DFT results

Formula  Symmetry  Functional  Remark  Result
ScInSi2O7  C2  DFT (PBEsol)  -  electron band mass 0.52 m_0
C54 Al2Ru  -  DFT (PBEsol)  without LO-TO splitting  top zone-centre optical mode 470 cm-1